YAgSSe in R-3m, (0001) surface, 10.9 Å film
functional: DFT-HSE06
electron affinity: 4.20 eV